{"formula": "Nb4AsP3", "sg": "Cc", "case": "Cc-type order, 50% pairs of dissimilar atoms", "xc": "PBEsol", "remark": "doubtful: it includes the strain energy of another functional's geometry", "energy relative to the C2 order [meV/atom]": -1.207}
{"formula": "Mg3Zn5O8", "sg": "Pm", "xc": "PBE", "energy relative to the C2 order [meV/atom]": 1.205}
{"formula": "Li2TaNbO6", "sg": "C2/m", "xc": "PBE", "remark": "doubtful: it includes the strain energy of another functional's geometry", "energy relative to the C2 order [meV/atom]": -0.592}
{"formula": "In2Ga2AlSb5", "sg": "F222", "xc": "PBEsol", "remark": "doubtful: it relaxed to a cell whose proportions differ from the given one's by over 8%", "energy relative to the C2 order [meV/atom]": -1.542}
{"formula": "Sc3InGa2N6", "sg": "C2/m", "case": "C2/m order with 53% unlike pairs", "xc": "WC", "remark": "doubtful: it includes the strain energy of another functional's geometry", "energy relative to the C2 order [meV/atom]": -0.569}
{"formula": "ScGaN2", "sg": "C2/m", "xc": "PET-MAD-S 1.6 (machine-learned potential)", "energy relative to the C2 order [meV/atom]": -5.782}
{"formula": "TaNb3P4", "sg": "P1", "case": "Cm order", "xc": "r2SCAN", "energy relative to the C2 order [meV/atom]": -0.058}
{"formula": "Ag2In2SeTe3", "sg": "Pm", "case": "Pm order with 58% unlike pairs", "xc": "r²SCAN+rVV10", "remark": "doubtful: it includes the strain energy of another functional's geometry", "energy relative to the C2 order [meV/atom]": 35.15}
{"formula": "ScInSi2O7", "sg": "C2/m", "xc": "r²SCAN+rVV10", "remark": "doubtful: it includes the strain energy of another functional's geometry", "energy relative to the C2 order [meV/atom]": -1.612}
{"formula": "Ag2Ga2SeS3", "sg": "P1", "case": "P1-type order, 50% pairs of dissimilar atoms", "xc": "MACE-MPA-0 (machine-learned potential)", "energy relative to the C2 order [meV/atom]": 143.3}
{"formula": "LuScTi2O7", "sg": "C2/m", "xc": "PBE", "remark": "doubtful: it includes the strain energy of another functional's geometry", "energy relative to the C2 order [meV/atom]": -1.988}
{"formula": "Nb3AsP2", "sg": "Fdd2", "xc": "PBEsol", "energy relative to the C2 order [meV/atom]": 4.895}
{"formula": "Cd2Sn2AsP3", "sg": "Pc", "xc": "PBE", "energy relative to the C2 order [meV/atom]": 25.12}
{"formula": "TaNbP2", "sg": "Imm2", "xc": "r2SCAN", "remark": "doubtful: it includes the strain energy of another functional's geometry", "energy relative to the C2 order [meV/atom]": -0.458}